DFT results

K4NaAt5 (11-20) surface (space group R-3m, No. 166), 5.0 Å thin film
functional: r2SCAN+rVV10
calculated energy gap: 3.62 eV

CaSc2Zr3N6 (space group P-1, No. 2), bismuth dopant on a zirconium site (BiZr) (site 2 of 2), substituted fraction x = 1/9
functional: r2SCAN
average DOS within approximately ±0.4 eV of the Fermi level: 0.188 states/eV per atom

C40 NbGe2, titanium dopant on a niobium site (TiNb), substituted fraction x = 1/9
functional: HSE06
average DOS within approximately ±0.4 eV of the Fermi level: 0.280 states/eV per atom

Sr2Zn3Al4Si (space group P-4m2, No. 115)
functional: PBEsol
average DOS within approximately ±0.4 eV of the Fermi level: 0.319 states/eV per atom

SrMg2Ag2Sn2 (space group R-3m)
functional: PBEsol
elastic stiffness c33: 73.30 GPa
elastic stiffness c44: 22.03 GPa
ν (Hill average): 0.271
polycrystalline longitudinal sound velocity: 3.781 km s⁻¹
polycrystalline transverse sound velocity: 2.120 km s⁻¹
elastic-constant Debye temperature TD: 245.0 K

Cu2In2Se3S (space group C2, No. 5)
functional: HSE06
effective mass of electrons: 0.10 mₑ

HfWO4 (space group I4_1md, No. 109)
functional: WC
remark: doubtful: it includes the strain energy of another functional's geometry
E_f: -2.69 eV per atom

AuAlS2 (space group P4_2/m, No. 84), neutral gold vacancy defect (VAu), 32-atom supercell, elemental reference states
functional: HSE06
remark: doubtful: it includes the strain energy of another functional's geometry
defect formation enthalpy ΔHf: 1.79 eV

IrInO4 (space group I41md), (110) surface, 4.6 Å film
functional: r2SCAN
surface formation energy: 1.33 J m-2

WRh3 (space group P6_3/mmc, No. 194)
functional: TM
remark: doubtful: it includes the strain energy of another functional's geometry
E_f: -0.27 eV per atom

Be12Pd (space group I4/mmm, No. 139), neutral beryllium vacancy defect (VBe) (site 2 of 3), periodic cell with 52 atoms
functional: r2SCAN
average DOS within approximately ±0.4 eV of the Fermi level: 0.147 states/eV per atom

LaAlGe2, (001) film, about 7 Å thick (on the ordered crystal's own axes)
functional: PBEsol
a-axis lattice constant: 4.481 Å
b: 16.34 Å
mean nearest-neighbour distance: 2.662 Å
thickness d from the bottommost to the topmost atom: 4.882 Å

La2Pd4InGe3 (space group P-4m2, No. 115)
functional: HSEsol
average DOS within approximately ±0.4 eV of the Fermi level: 0.460 states/eV per atom

HfCoSi (space group Pnma, No. 62), aluminum dopant on a cobalt site (AlCo), with 25% aluminum
functional: r2SCAN
a-axis lattice constant: 6.401 Å
b: 3.803 Å
c-axis length: 7.247 Å
average bond length at the dopant site (4 nearest neighbors): 2.523 Å
relative change in volume per atom: 3.390 %

AgCu2 (110) surface (space group I4/mmm, No. 139), 9.6 Å thin film
functional: PBEsol
average DOS within approximately ±0.2 eV of the Fermi level: 0.263 states/eV per atom

YPd2Sn (110) surface (space group Fm-3m, No. 225), 4.7 Å thin film
functional: mBEEF
remark: doubtful: it includes the strain energy of another functional's geometry
surface formation energy: 0.89 J m-2

CsKNa2Mg4Bi4 (space group I4mm, No. 107)
functional: HSE06
calculated energy gap: 0.71 eV

Ba2LaO3, (001) thin film, thickness ≈ 12 Å, indices referred to the ordered cell, Ca substituted for the outermost Ba
functional: PBEsol
work function: 2.66 eV

Cu2SnCl6 (space group R3, No. 146), 2D sheet, 2 layers thick
functional: TASK
calculated smallest direct gap: 1.324 eV

Ba2Pt2Al3 (space group C2/m, No. 12)
functional: HSE06
polycrystalline transverse sound velocity: 2.053 km s⁻¹
elastic-constant Debye temperature TD: 236.6 K

Y2Pt6Si (space group R-3m, No. 166)
functional: PBEsol
elastic stiffness c33: 267.5 GPa
elastic stiffness c44: 53.20 GPa
ν (Hill average): 0.345
polycrystalline longitudinal sound velocity: 4.356 km s⁻¹
polycrystalline transverse sound velocity: 2.121 km s⁻¹
elastic-constant Debye temperature TD: 274.6 K

Y4ScCu5 (110) surface (space group P4/mmm, No. 123), 7.2 Å thin film
functional: HSE06
calculated energy gap: 0.00 eV

La2AsSe (001) surface (space group I4_1/amd, No. 141), 9.1 Å thin film
functional: r2SCAN
surface formation energy: 0.62 J m-2

Y2PtIn, (110) thin film, thickness ≈ 10 Å, indices referred to the ordered cell, Ga substituted for the outermost In
functional: PBEsol
mean nearest-neighbour distance: 2.902 Å
thickness d from the bottommost to the topmost atom: 7.473 Å
nearest-neighbor distance between a substituted site and the rest of the film: 3.084 Å

Au3AgZn4 (space group R-3m, No. 166), neutral zinc vacancy defect (VZn) (14-fold site), 32-atom supercell, elemental reference states
functional: PET-OMAD-S (machine-learned potential)
defect formation enthalpy ΔHf: 0.83 eV

NiS2, (100) film, about 9 Å thick, with O for the outermost S
functional: SOGGA
average DOS within approximately ±0.2 eV of the Fermi level: 0.626 states/eV per atom

ZnTe (100) surface (space group P4_2/mnm, No. 136), 18.5 Å thin film
functional: vdW-DF2
remark: doubtful: it includes the strain energy of another functional's geometry
surface formation energy: 0.14 J m-2
experiment: ZnTe (F-43m): surface energy 0.56 J/m² ((110) face, fracture energy, fracture experiments)

SrTeO3 (space group P2_1/c, No. 14), bismuth dopant on a tellurium site (BiTe), substituted fraction x = 1/8
functional: r2SCAN
energy of substitution: 1.90 eV

MgAg3 (0001) surface (space group P6_3/mmc, No. 194), 7.1 Å thin film
functional: PBEsol
work function: 4.35 eV

MgZnGa6 (space group P4/mmm, No. 123), tin dopant on a gallium site (SnGa) (next to 8 Ga, 2 Mg and 2 Zn), substituted fraction x = 1/24
functional: r2SCAN
remark: doubtful: the result may have an error that comes from the set-up or the analysis
average bond length at the dopant site (12 nearest neighbors): 3.062 Å

Pt2Ni5 (space group I4/mmm, No. 139)
functional: MEAM (force field)
mean atomic volume: 12.3 Å3/atom

HfPdCu (110) surface (space group P4/mmm, No. 123), 4.7 Å thin film
functional: r2SCAN+SOC
remark: doubtful: it includes the strain energy of another functional's geometry
surface formation energy: 1.67 J m-2